r2SCAN gives a pair made of a Zr atom occupying a Si lattice site and a Si vacancy defect in alpha-quartz SiO2 (remark: Zr_Si–v_Si(-4) can rearrange into a lower defect; Zr_Si–v_Si(-4) has rearranged away from the named sites; Zr_Si–v_Si(-4) may not be converged; Zr_Si–v_Si can rearrange into a lower defect; v_Si(-4) may not be converged) an association energy ((Zr(Si)-Vac(Si))′′′′ from Zr(Si)^× + Vac(Si)′′′′, energy released on pairing) of 1.57 eV. r²SCAN with HSE06 band edges gives Al vacancy in rhombohedral LaAlO3 in R-3c (remark: further charges may be stable) a ZPL (e⁻ capture at q = +1) of 4.09 eV and an E_rel (e⁻ capture at q = +1) of 3.44 eV. r²SCAN+U gives a neutral O vacancy defect in alpha-VSr2O4 (4c site (0, 0.5, 0), under O-rich conditions) an E_f of 4.81 eV. HSE06 predicts that a Sc atom occupying a Ca lattice site in fluorite CaF2 has a zero-phonon line for hole capture in charge state 0 of 7.58 eV, a relaxation energy for hole capture in charge state 0 of 1.80 eV, a mean phonon energy ħω for hole capture at q = 0 of 49 meV, a lower limit of the Huang-Rhys parameter for hole capture at q = 0 of 36.6, a crossing-point barrier for nonradiative multiphonon hole capture by the center in charge state 0 of 4.64 eV and an emission peak energy for radiative hole capture in charge state 0 of 5.78 eV.